First-principles data

We ran BLYP on the Ni4ScMg3 (110) surface (space group P4/mmm, tetragonal) (d_slab = 4.4 Å) and found that its density of states within about 0.2 eV of the Fermi level is 0.721 states/eV per atom.

When a neutral Li interstitial in Li2AgBiCl6 (space group R3) (30-atom cell) is calculated with r2SCAN+D3(BJ), the net spin moment of the cell is 1 μB and the largest spin moment on one atom is 0.397 μB.

We ran PBEsol+DMFT on RuBaAs (space group P4/nmm, tetragonal) and found that its largest lasting moment of a d shell in the paramagnet is 0.075 μB, its largest instantaneous moment of a d shell is 1.452 μB and its mass enhancement of the quasiparticles is 1.062.

When Zn2CdHgTeSe3 (space group Cm) is calculated with r2SCAN, the hole mass (harmonic mean over directions) is 0.181 m_e and the energy of mixing from Zn2CdHgSe4 and Zn2CdHgTe4 in the I-42m structure is 9.595 meV/atom.

We ran r2SCAN+SOC on Sb_Sn in Sn2Zr3Sc (space group P-4m2, tetragonal) (1 out of 8) and found that its density of states within about 0.4 eV of the Fermi level is 0.808 states/eV per atom.

When a neutral Co-on-Pd antisite in TiCoPdGa (space group I-4m2) (32-atom cell) is calculated with LDA (remark: doubtful: the average over energy may be far from the value at the Fermi level itself, and can even change the other way), the density of states within about 0.4 eV of the Fermi level is 0.567 states/eV per atom.

When neutral V_S in CuZr2S4 (space group I4_1/amd, tetragonal) (pure-element reservoirs, 28-atom supercell) is calculated with LDA (remark: doubtful: it includes the strain energy of another functional's geometry), the formation energy is 4.5 eV.

We ran HISS on the CoGe2 (100) surface (space group C2/m, monoclinic) (d_slab = 14.4 Å) (remark: doubtful: it includes the strain energy of another functional's geometry) and found that its surface energy is 1.2 J/m².

We ran HSE06 on Si_In in TlSe-type InKS2 (space group I4/mcm, tetragonal) (1 out of 8) and found that its calculated widest gap near the Fermi level is 3.046 eV and its calculated gap between filled and empty levels is 0.000 eV.

We ran r2SCAN+D3(BJ)-ATM on Ge_P in CuAgPS4 (space group I-4, tetragonal) (1 out of 5) and found that its density of states within about 0.4 eV of the Fermi level is 0.575 states/eV per atom.

When Pt4Co3Fe (space group I4/mmm, tetragonal) is calculated with r2SCAN, the density of states within about 0.4 eV of the Fermi level is 0.670 states/eV per atom, the spin polarisation near the Fermi level is -57.26 % and the largest spin moment on one atom is 3.299 μB.

When Sb substituting for Te in Ge4Se3Te (space group Pmn21) (1 in 4) is calculated with HSE06, the calculated widest gap near the Fermi level is 0.720 eV and the calculated gap between filled and empty levels is 0.000 eV.

We ran HSE06 on Cd substituting for Mg in MgYCu (space group C2/m) (1 in 12) and found that its substitution energy is -0.4 eV.

When Pb_Sb in Al2Zr5Sb (space group Fmmm, orthorhombic) (1 out of 4) is calculated with PBEsol, the density of states within about 0.4 eV of the Fermi level is 1.121 states/eV per atom.

When a sheet of Pt2Se3Te (space group Pm) (1 layer) is calculated with r2SCAN+D3(BJ)+SOC (remark: doubtful), the electron affinity is 4.1 eV.

We ran BEEF-vdW on Bi_Sn in Sn2CdTe3 (space group I4/mmm, tetragonal) (1 out of 10) (remark: doubtful: it includes the strain energy of another functional's geometry) and found that its substitution energy is 0.2 eV.

When Pd3In (space group P63/mmc) is calculated with PBEsol (remark: without LO-TO splitting), the highest zone-center phonon is 213 cm⁻¹.

We ran r2SCAN+D3(BJ) on the OsMgO4 (010) surface (space group Cmmm, orthorhombic) (d_slab = 16.2 Å) and found that its surface energy is 1.0 J/m².

We ran MACE-MPA-0 (machine-learned potential) on Al2Mg6Sr (space group P4/mmm, tetragonal) and found that its bulk modulus is 37 GPa.

When Y6C2N (space group C2/m, monoclinic) is calculated with PBEsol, the formation energy is -0.6 eV per atom.

We ran r2SCAN on W substituting for Sc (next to 3 Si and 3 Te) in Sc8Si3Te4Se (space group R-3m) (1 in 16) and found that its substitution energy is 3.7 eV.

We ran HISS on a thin (111)-oriented layer of GaMg3 (about 12 Å thick, with yttrium in place of the outermost gallium) and found that its density of states within about 0.2 eV of the Fermi level is 0.543 states/eV per atom.

We ran HISS on Mn5CuS8 (space group I-4m2, tetragonal) and found that its largest spin moment on one atom is 4.097 μB.

When Ga2AlCd3As3Se3 (space group Cm, monoclinic) is calculated with PET-OMat-S (machine-learned potential), the transverse speed of sound in a polycrystal is 2.233 km/s and the elastic Debye temperature is 248.6 K.